[PBEsol ΔSCF on r2SCAN+rVV10 geometries] amorphous HfO2 with 6.7 OH per nm², surface Hf atom (bonded to 6 O, and to I of the adsorbate; 3.1 Å below the adsorbate-free surface's top heavy atom) beside intact adsorbed TiI4, coverage 0.84 per nm² (remark: its lab check passed, but had no case like this; one small patch, and a learned potential made the glass; less sure for a transition metal in a compound): binding energy offset of the hafnium 4f7/2 photoemission peak from the substrate's own peak = 0.29 eV